Calculated properties

crystal & symmetry & system & theory & remark & result \\
\hline
MoP & No. 187 & free-standing (112̄0) nanofilm (thickness 0.65 nm), thickness: 4 atomic layers, top-side adsorbate: ordered N at 5.6 atoms/nm², temperature: 300 K, transport direction: [0001] & DFT-r2SCAN & not checked against measurements; magnetic here, unlike the bulk, perhaps spuriously; functionals differ widely on its moments & conductance per unit width in the ballistic limit (Fermi energy shifted by -0.2 eV) 3.58 G₀/nm; conductance per unit width in the ballistic limit (Fermi energy shifted by -0.1 eV) 3.15 G₀/nm; conductance per unit width in the ballistic limit (Fermi energy shifted by +0.1 eV) 2.84 G₀/nm; conductance per unit width in the ballistic limit (Fermi energy shifted by +0.2 eV) 3.04 G₀/nm \\
a Ga vacancy near the interface of Si3N4 on the polar faces of Al0.25Ga0.75N & - & 5.8 Å into the Al0.25Ga0.75N from interface 1, the metal face, (0001), of Al0.25Ga0.75N against Si3N4, at a site bonded to 4 N & DFT-r2SCAN & one site in one model; the defect moves or rebonds away from this site; the same calculation in HSE06 missed its lab check & Et − Ev (+3/0), Al₀.₂₅Ga₀.₇₅N 0.30 eV \\
HfZrO₄ & No. 7 & pair made of a titanium substitutional on hafnium and an yttrium substitutional on zirconium (Ti_Hf–Y_Zr), polar orthorhombic phase, Hf and Zr in alternate (001) planes, charge 0, spin 1/2, about C1 symmetry, nucleus: Y with 8 O at 2.16 to 3.02 Å, part of the defect, 2.38 Å from the atom with the most spin & DD-PBE0 on HSE06 geometries & a lower, rearranged state exists & N↑ − N↓ in the atom's Voronoi cell -0.001 electrons \\
theta-Al2O3 & C2/m & Hf on Al's site next to a vacancy of Al, charge +1, spin 3/2, on the Al site with 4 O at a mean 1.77 Å and the Al site with 4 O at a mean 1.77 Å, about Cs symmetry, nucleus: O with 1 Al at 1.81 Å and 1 Hf at 1.98 Å, 2.92 Å from the atom with the most spin & DFT-HSE06 & the ground state is unsure & Fermi contact hyperfine coupling a_iso of ¹⁷O -22.5 MHz; anisotropic ¹⁷O hyperfine coupling constant b (A∥ = a + 2b) -37.0 MHz; eQV_zz/h at the ¹⁷O nucleus -13.2 MHz; asymmetry parameter η 0.35; N↑ − N↓ in the atom's Voronoi cell 0.721 electrons; net s-electron spin within the atom's projector augmented-wave sphere 0.013 electrons \\
diffusion of the Si vacancy along the coincidence interface of Si-terminated CoSi2(111) with N-terminated wurtzite AlN(000-1) & - & 9:13 lattice match, 13.9° rotation, strains of 0.7% and 0.7% in AlN & DFT-PBEsol & the same calculation in r2SCAN missed its lab check; an idealized interface & ΔEm ([1̄01]) 1.73 eV; ΔEm ([12̄1]) 1.73 eV; minimum migration barrier over directions, relative to the bulk value 0.00 eV; migration barrier in the easiest direction minus the bulk's, plus the segregation energy -1.76 eV \\
one O atom on free-standing monolayer h-BN with a four-atom hole (one N and its three neighbours) whose 6 rim atoms are replaced by O & - & activated complex for permeation & rev-vdW-DF2 on r2SCAN+rVV10 geometries & the top is that of leaving the landing site, not of the opening itself; changing places with one of the sheet's atoms may be far easier & net magnetic moment 2 μB \\
near-interface Ge dangling bond backed by three Ge, GeO₂ on Ge(111) & - & 0.9 Å into the Ge from interface 2, total charge 0, reaction: Ge• + H2 → Ge-H + H & DFT-HSE06 & one path at one site in one model; the released atom ends up bonded, not free; not checked against measurements & relative energy of the initial state (zero: separated neutral dangling bond and H₂ gas molecule) 0.14 eV; ΔETS vs. DB⁰ + H₂(g) 1.56 eV; final-state energy on the reaction path, measured from the unreacted neutral dangling bond and isolated H₂ 0.77 eV \\
o-ZrO₂ (Pca2₁, polar) with 3.12% of O sites vacant and uncompensated & - & clamping: polar-phase (001) plane at +2% biaxial strain, orientation: lowest in energy for this phase, cell: Zr₃₂O₆₂ & DFT (LDA) & not checked against measurements & min(apc, bpc, cpc) 4.938 Å; middle pseudocubic lattice parameter 5.118 Å; longest pseudocubic lattice constant 5.316 Å \\
initially clean, unterminated 4H-SiC(112̄0) after adsorbing 7.5 nm⁻² of Cl & - & removal of one surface atom as SiCl4(g), 1.07 nm² surface cell & r2SCAN+rVV10 & not checked against measurements; an upper bound & energy of removal at the most favourable site found, using surface ligands where any are needed 4.35 eV \\
O_i point defect near the interface of a-HfO₂ on a-Al₂O₃ & - & depth of 1.5 Å in amorphous Al₂O₃ from interface 1, 2 O neighbor(s) in charge state +2, 2 Al and 1 Hf neighbor(s) in charge state -2 & DFT-HSE06 & one site in one model & net spin moment, q = 0 0.00 μB; minimum bond length at the O atom (O–O bond), charge state 0 1.423 Å; partial charge of the oxygen atom from intrinsic atomic orbitals, charge state 0 -0.43 e \\
HfSiO₄ in the amorphous state & - & reaction Hf-O + CH3OH → Hf-OCH3 + H-O of one molecule with one Hf-O bond, at one 2 Å bond selected for a low transition-state energy, attacked Hf coordinated by 6 O, leaving O by 1 Si and 1 Hf, Hf–O–Si angle 164° & r2SCAN+rVV10 & not checked against measurements; a learned potential made the glass; other bonds change too; the search is unsure in glasses with a metal & initial-state energy (molecule next to the bond) referenced to the free gas and the bare glass -1.06 eV \\
clean (110) surface of molybdenum & - & band of the rock of CH3 bonded to Al and Mo (the higher in wavenumber of 2 such; one mode per cell) at the reacting site after the step AlHMe2 → AlMe2* + H*, cell area 1.1 nm² & rev-vdW-DF2 & such values missed their lab check in r2SCAN+rVV10; the product may have lower forms & harmonic wavenumber 627 1/cm \\
elementary step Ti(N(CH₃)₂)2Cl₂* → Ti(N(CH₃)₂)Cl₂* + N(CH₃)₂* on the Si/Ti-terminated Ti₅Si₃(0001) surface & - & - & harmonic transition-state theory on r2SCAN+rVV10//rev-vdW-DF2 & the same calculation in rev-vdW-DF2 missed its lab check on barriers; run without spin, with rev-vdW-DF2's change with spin added; the program warned about an electronic state; the barrier may be far too high, as the path may not begin at the reactant's lowest pose; it probably has a faster way to split & log10(k1/s⁻¹), forward step, T = 200 °C 6.2; log10(k1/s⁻¹), forward step, T = 300 °C 7.3; log10(k1/s⁻¹), forward step, T = 400 °C 8.1; common logarithm of the rate constant of the back reaction in s⁻¹ per site, at 300 °C and unit coverages -2.1; log10 γ at 300 °C, γ = reaction probability per gas-surface collision 0.0 \\
outward diffusion of C at the TiN(100) surface & - & 1.4 C atoms/nm², from its most stable site up to 2.15 Å deep to that on the surface & BEEF-vdW + harmonic transition-state theory on rescaled rev-vdW-DF2 geometries and vibrations & not checked against measurements; a host atom moved far off its site & log₁₀ rate constant (s⁻¹) at 200 °C 4.2; log₁₀ rate constant (s⁻¹) at 300 °C 5.8; log₁₀ rate constant (s⁻¹) at 400 °C 6.9 \\
α-quartz SiO₂ & - & pair made of a magnesium substitutional on silicon and a sulfur substitutional on oxygen (Mg_Si–S_O), charge-state-specific ground-state geometry & DFT-HSE06 & not checked against measurements & ΔEf (q = -2, EF = E_VBM) at a hydrostatic volume change ΔV/V0 = -1.5% 112 meV; ΔEf (q = -2, EF = E_VBM) at a hydrostatic volume change ΔV/V0 = +1.5% -112 meV; change in defect formation energy at -2% biaxial strain in the (001) plane for charge state -2, with the Fermi level at the VBM 320 meV; change in defect formation energy at +2% biaxial strain in the (001) plane for charge state -2, with the Fermi level at the VBM -336 meV; ΔE_form (-1% strain, uniaxial stress ∥ [100], q = -2, EF at VBM, most stable orientation) 28 meV; ΔE_form (+1% strain, uniaxial stress ∥ [100], q = -2, EF at VBM, most stable orientation) -140 meV \\
a-SiO₂/a-InGaZnO₄ stack (model 2) & - & Si atom (bonded to 4 O at 1.62 to 1.65 Å; 2.8 Å from the defect's centre; 1.1 Å into the amorphous SiO2 from the interface) at an O vacancy with added H (charge +1; 1.0 Å into the amorphous InGaZnO4 from the interface) in a stack & HSE06 ΔSCF & atoms' shifts narrowly missed their lab check; one small model of the interface; includes a wider rearrangement of the stack; the frozen core made Si's shifts 12% too large in test molecules & XPS binding-energy shift of Si 2p from the same atom's defect-free value 0.85 eV \\
monoclinic HfO₂ & - & pair made of a calcium substitutional on hafnium and a fluorine substitutional on oxygen (Ca_Hf–F_O), charge 0, spin 1/2, on the O site with 3 Hf at a mean 2.08 Å, about C1 symmetry, nucleus: Hf with 7 O at 2.04 to 2.24 Å, 3.19 Å from the atom with the most spin & DD-PBE0 on HSE06 geometries & this charge is never the stable one; the isotropic part lacks core polarization & isotropic hyperfine coupling constant of ¹⁷⁷Hf -5.78 MHz; dipolar ¹⁷⁷Hf hyperfine coupling constant T (A∥ = a_iso + 2T) -0.24 MHz \\
(111) face of bare iridium & - & ordered monolayer of the sulfonic acid C18H38O3S (R-SO3H → RSO3* + ½ H2, R = octadecyl), Γ = 4.49 molecules nm⁻², 2/cell & rev-vdW-DF2 & not checked against measurements; a thicker slab probably binds a little more strongly & average reaction energy per adsorbate (uncoated surface and gas as reference, negative = favourable) -2.43 eV; area-normalized reaction energy with respect to the uncoated substrate and the vapor (negative values favorable) -10.9 eV/nm² \\
diamond(100)-(2×1), with one H on each dimer atom, after adsorbing 15.8 O per nm² & - & 1.01 nm² surface cell & r2SCAN+rVV10 & - & initial-state mean Bader charge of the surface carbon atoms that go on to bond 1 added O 0.01 e; post-modification mean Bader charge of surface C bound to 1 added O 0.56 e; mean d(C–C) of intact back bonds, pre-modification, surface C receiving 1 added O 1.566 Å; final mean length of surviving C–C back bonds at surface C coordinated by 1 added O 1.570 Å \\
amorphous SiOₓ with x = 1.5 (modelled as Si44O66) & - & reaction Si-O + HCl → Si-Cl + H-O of one molecule with one Si-O bond, at one 1.63 Å bond picked for a low product, with the attacked Si bonded to 4 O, and the leaving O to 2 Si at an angle of 153° to the bond & r2SCAN on r2SCAN+rVV10 geometries & not checked against measurements; the glass is a bond-switching model & initial-state energy (molecule next to the bond) referenced to the free gas and the bare glass 0.19 eV \\
GaP & - & pair made of a cadmium substitutional on gallium and an interstitial hydrogen atom (Cd_Ga–Hᵢ), charge -1, spin 1/2, about C3v symmetry, nucleus: P with 1 H at 1.51 Å, 3 Ga at 2.35 to 2.36 Å and 1 Cd at 2.68 Å, 1.51 Å from the atom with the most spin & PBEsol on HSE06 geometries & this charge is never the stable one & N↑ − N↓ in the atom's Voronoi cell 0.111 electrons \\
the gas-phase abstraction Ga(C2H5)3 + O → Ga(C2H4)(C2H5)2 + OH & - & - & PBE0-D3(BJ)//ωB97X-D3(BJ) & the same calculation in ωB97M-V missed its lab check on activation energies; the saddle lies below the separated products & enthalpy barrier at 298 K with respect to the free reactants on the triplet potential energy surface -118.0 kJ/mol \\
AlN & - & pair made of a carbon substitutional on nitrogen and a gallium substitutional on aluminum (C_N–Ga_Al), charge +1, spin 1, about C1 symmetry, nucleus: N with 4 Al at 1.85 to 1.93 Å, 3.14 Å from the atom with the most spin & DFT-HSE06 & - & isotropic hyperfine parameter A_iso of ¹⁴N 1.99 MHz; dipolar hyperfine coupling T of ¹⁴N (A∥ = A_iso + 2T) 1.67 MHz; e²Qq/h (¹⁴N) 0.44 MHz; asymmetry parameter η 0.41; N↑ − N↓ in the atom's Voronoi cell 0.057 electrons; net s-electron spin within the atom's projector augmented-wave sphere 0.002 electrons \\
interstitial H in amorphous Al-Sn-Zn oxide (Al:Sn:Zn = 1:2:4) & - & charge -1, as a hydroxyl whose O is bonded to Sn at 2.09 Å, Zn at 2.19 Å, Sn at 2.50 Å, with the next O 2.4 Å from H & DFT-r2SCAN & a learned potential made the glass; this method's wavenumbers just missed their lab check & calculated harmonic O-H stretch frequency 3697 1/cm; O–H bond length 0.968 Å; net Bader charge of H 0.58 e \\
hexagonal La2O3 & P-3m1 & Hf on La's site next to Sr on La's site, in its lowest form at each charge & DFT-r2SCAN & unreliable, as a carrier is only weakly bound; depends on the cell's size; not checked against measurements & rate of change of the formation energy with equibiaxial tensile strain in (001), charge -2, Fermi level at the top of the valence band -49 meV/%; minimum ∂E_form/∂ε over orientations, uniaxial tension along [100] with lateral relaxation, charge state -2, Fermi level at Ev -15 meV/%; formation energy change per unit tensile strain under [100] uniaxial stress, highest value over orientations, q = -2, EF at the valence band maximum 0 meV/% \\
reaction SiH₃CH₃* → SiH₂CH₃* + H* on Si-terminated CoSi₂(111) precovered with 5.4 CH₃ per nm² & - & surface cell area 1.12 nm² & harmonic transition-state theory on RPBE//rev-vdW-DF2 & the surface itself rearranges; DFT didn't follow the whole path; the reactant is unbound in this method, so this means little & log10(k1/s⁻¹), forward step, T = 200 °C 3.9; log10(k1/s⁻¹), forward step, T = 300 °C 5.3; log10(k1/s⁻¹), forward step, T = 400 °C 6.2 \\
atomic-N-covered Al/Cu-terminated η2-CuAl(001) surface (axes b < c < a) & - & surface cell area 1.23 nm² & r2SCAN+rVV10//rev-vdW-DF2 & not checked against measurements; the surface itself rearranges; at best metastable in rev-vdW-DF2; may be far too high, as forms that rebuild the surface were set aside & mean reaction energy per adsorbate for forming the adlayer from N₂(g), at 10.6 nm⁻² -0.85 eV \\
beta-Si3N4 & P63/m & C on Si's site next to Hf on Si's site, charge +1, spin 1/2, about C1 symmetry, nucleus: Hf with 5 N at 1.99 to 2.78 Å, part of the defect, 3.22 Å from the atom with the most spin & DD-PBE0 on HSE06 geometries & - & N↑ − N↓ in the atom's Voronoi cell -0.005 electrons \\
transition state of the gas-phase reaction Hf(CH3)2Cp2 + Si(CH3)(OSiH3)3 → Hf(CH3)3Cp + Si(OSiH3)3(cyclo[CHCHCHCHCH]) & - & singlet path; second reactant: a molecular model of a methyl; surface modeled: a low-k organosilicate & ωB97X-D3(BJ) & - & imaginary-mode wavenumber (magnitude) 176 1/cm; bond length d_Hf–H of the additional bond between the two reacting species 2.38 Å; Mayer bond order of the additional Hf–H bond between the two reactants 0.12; bond length d_Hf–O of the additional bond between the two reacting species 2.30 Å; Mayer bond order of the additional Hf–O bond between the two reactants 0.27; Hirshfeld group charge Q of the atoms originating from the first reactant 0.10 e \\
GaAs & - & pair made of a nitrogen substitutional on arsenic and an interstitial hydrogen atom (N_As–Hᵢ), N↑ − N↓ equivalent to 1 μB at q = 0 and 0 μB at q = -1, higher-lying local minimum at q = -1 & DFT-HSE06 & such barriers missed their lab check, and real ones can be far lower & classical e⁻ capture barrier (CCD curve crossing, q_initial = 0) 0.07 eV; electron capture barrier from Marcus theory (initial charge state 0) 0.07 eV; activation barrier for capture of a hole at charge -1, Marcus model 0.90 eV \\
amorphous In-Ga-Zn oxide (In:Ga:Zn = 2:1:1) & - & metal with a share of the trapped electrons at an O vacancy holding one H (charge -1; with two electrons trapped on metals) & HSE06 on r2SCAN geometries & such values missed their lab check, which had only other elements; a learned potential made the glass; most sites may ionize in a larger cell; some sites aren't minima in HSE06; some sites include a lasting rearrangement of the glass; most sites are probably less stable than at charge +1 & ¹¹⁵In NQCC magnitude abs(C_Q), averaged over the 3 sites where it is bonded to 4 O and 1 H 247 MHz; mean magnitude of the ¹¹⁵In quadrupolar coupling constant C_Q over the 5 sites coordinated by 5 O 245 MHz \\
heavily doped GaSb (F-43m) with 3.12% substitution of Sb by C ([C] = 5.5×10²⁰ cm⁻³) & - & without spin-orbit coupling, r2SCAN+rVV10 cell size and shape kept as before doping, periodically spaced neutral dopants & LAK on r2SCAN geometries & not checked against measurements & EV − EF (undoped host with the same number of holes in jellium) 0.254 eV \\